With DFT (PBEsol), we obtain for GdNiBi (F-43m) a crystallographic density D_x of 10.63 g/cc and an energy above the convex hull of competing phases of -61 meV per atom.
Calculations on Sc16MgCo24Ir7 (C2/m) with r2SCAN meta-GGA yield a crystallographic density D_x of 8.37 g/cc, an energy above the convex hull of competing phases of 50 meV per atom, a cohesive energy (E_coh) of 5.22 eV atom⁻¹ and an electronic density of states at the Fermi level N(E_F) of 0.63 per eV per atom.
With r2SCAN meta-GGA, we obtain for Ti7ReCo16Ge8 (Fm-3m) a crystallographic density D_x of 8.64 g/cc, an energy above the convex hull of competing phases of 32 meV per atom, a cohesive energy (E_coh) of 5.01 eV atom⁻¹ and an electronic density of states at the Fermi level N(E_F) of 0.20 per eV per atom.
With r2SCAN meta-GGA, we obtain for MgZn2(AsO4)2 (P21/c) a crystallographic density D_x of 4.20 g/cc, an energy above the convex hull of competing phases of -7 meV per atom and a cohesive energy (E_coh) of 4.32 eV atom⁻¹.
Calculations on PrNbO4 (C2/c) with r2SCAN meta-GGA yield a crystallographic density D_x of 6.03 g/cc and an energy above the convex hull of competing phases of -96 meV per atom.
With r2SCAN+rVV10, we obtain for Y4Ni3Bi8 (P-4m2) a crystallographic density D_x of 9.73 g/cc, an energy above the convex hull of competing phases of 40 meV per atom, a cohesive energy (E_coh) of 4.07 eV atom⁻¹ and an electronic density of states at the Fermi level N(E_F) of 0.49 per eV per atom.
Calculations on D03 Ta3W with r2SCAN meta-GGA yield a crystallographic density D_x of 17.36 g/cc, an energy above the convex hull of competing phases of 24 meV per atom, a cohesive energy (E_coh) of 8.00 eV atom⁻¹ and an electronic density of states at the Fermi level N(E_F) of 0.98 per eV per atom.
Calculations on Ag2CdGeTeSe3 (Cm) with r2SCAN+rVV10 yield a crystallographic density D_x of 5.84 g/cc, an energy above the convex hull of competing phases of 40 meV per atom and a cohesive energy (E_coh) of 3.08 eV atom⁻¹.
Experiment gives CdNb2O6 (Pbcn) a density of 5.93 g/cm³ (single crystal, 290 K). Calculations on columbite-type CdNb2O6 with r2SCAN meta-GGA yield a crystallographic density D_x of 5.84 g/cc, an energy above the convex hull of competing phases of -46 meV per atom and a cohesive energy (E_coh) of 6.05 eV atom⁻¹.
With BEEF-vdW, we obtain for Pr7Ni3 (P63mc) a crystallographic density D_x of 6.81 g/cc and an electronic density of states at the Fermi level N(E_F) of 1.21 per eV per atom.
With r2SCAN+rVV10, we obtain for Y3GaO6 (R-3) a crystallographic density D_x of 5.38 g/cc, an energy above the convex hull of competing phases of 48 meV per atom and a cohesive energy (E_coh) of 6.78 eV atom⁻¹.
Calculations on Tm5MgIn3 (P63/mcm) with r2SCAN meta-GGA yield a crystallographic density D_x of 8.61 g/cc, an energy above the convex hull of competing phases of -3 meV per atom and an electronic density of states at the Fermi level N(E_F) of 0.61 per eV per atom.
Calculations on LaCuSb2 (P4/nmm) with r2SCAN meta-GGA yield a crystallographic density D_x of 7.37 g/cc, an energy above the convex hull of competing phases of -12 meV per atom, a cohesive energy (E_coh) of 4.06 eV atom⁻¹ and an electronic density of states at the Fermi level N(E_F) of 0.37 per eV per atom.
Calculations on Pb2BrCl3 (C2/m) with r2SCAN+rVV10 yield a crystallographic density D_x of 5.14 g/cc, an energy above the convex hull of competing phases of 81 meV per atom and a cohesive energy (E_coh) of 3.23 eV atom⁻¹.
Experimentally, Cs2Zn3S4 (Ibam) has a density of 4.22 g/cm³ (Cs2Mn3S4 type, directly measured density). Calculations on Cs2Zn3S4 (Ibam) with r2SCAN meta-GGA yield a crystallographic density D_x of 4.22 g/cc, an energy above the convex hull of competing phases of -34 meV per atom and a cohesive energy (E_coh) of 3.12 eV atom⁻¹.
Calculations on SrCeCu2Ge2 (P-3m1) with r2SCAN meta-GGA yield a crystallographic density D_x of 6.45 g/cc, an energy above the convex hull of competing phases of -20 meV per atom, a cohesive energy (E_coh) of 4.16 eV atom⁻¹ and an electronic density of states at the Fermi level N(E_F) of 0.14 per eV per atom.